First-principles data

formula	case	theory	remark	distance from Mo to its nearest atom [Å]
Mo_i in amorphous MgAl2O4	defect charge +1, energetically preferred site of each cell, arithmetic mean over cells	r2SCAN	this method missed its lab check; a learned potential made the glass	2.15